Computed values

compound  symmetry  case  theory  energy relative to the unstrained structure [meV per atom]  σ (uniaxial, tension positive) [GPa]
tetragonal Bi2 Br1 La1 O4  No. 123  -0.8% [100] uniaxial strain  vdW-DF3-opt1  0.421  -0.906